Calculated properties

Crystal, Space group, Theory, Remark, Total magnetic moment per atom [μB per atom]
Ba₂MnS₄, "Fmmm, #69", HSE06, not the ground state, 0.05